Computed values

optB88-vdW predicts that Sc3Pd2Ni (space group P4/mmm) has a DOS within ~0.2 eV of E_F of 0.643 states/eV per atom.
DFT-r2SCAN predicts that TaTi2CN2 (space group No. 8) has a DOS within ~0.2 eV of E_F of 0.505 states/eV per atom, a spin polarization ratio near the Fermi energy of 42.44 %, a max. atomic spin moment m_s of 0.492 Bohr magnetons, an isotropically averaged Drude plasma energy of 3.513 eV and an orientation-averaged ρλ product of 13.08 10⁻¹⁶ Ω m².